At the r²SCAN level, NiPt<sub>2</sub>Zn [P4/mmm] shows a shear modulus of elasticity of 78 GPa and a Young's modulus of 210 GPa.
According to r²SCAN, Lu<sub>3</sub>SbO<sub>7</sub> [Cmcm] has an electronic contribution to the dielectric constant from r2SCAN of 4.01.
According to the study of a defect (r²SCAN, against HSE06's band edges), interstitial palladium (Pd<sub>i</sub>) in rhombohedral BiAlO<sub>3</sub> has a defect formation energy E<sub>f</sub> (E<sub>F</sub> at midgap, most favorable chemical potentials) of 3.64 eV and a formation energy of the interstitial with the Fermi level at midgap, referenced to the pure element of 3.64 eV.
According to r²SCAN+rVV10, Ba<sub>2</sub>ZnO<sub>3</sub> [C2/c] has a shear modulus of elasticity of 38 GPa and a Young's modulus of 101 GPa.
At the r²SCAN level, Cu<sub>16</sub>CoMo<sub>7</sub>O<sub>32</sub> [P1] (remark: the magnetic order is undecided) shows a magnetic moment of 0.00 Bohr magnetons per atom.
According to r²SCAN, the (1 1 2) surface of HfCrSi [Pnma] has a specific surface energy of 2.13 J/m^2.
According to DD-r²SCANH with spin-orbit coupling, RuAsTe [P2<sub>1</sub>/c] has a theoretical band gap E<sub>g</sub> of 1.35 eV.
According to r²SCAN+D4, NbSe5 [Cmcm] has a barrier height for layer gliding of 3.21 meV Å⁻² and an interlayer slip barrier (harder-to-shear interface if there are two) of 3.21 meV Å⁻².